indium gallium telluride InGa2Te4 (space group No. 121), (101) surface plane, 16.3 Å film / GGA-PBEsol / surface energy: 0.3 J/m²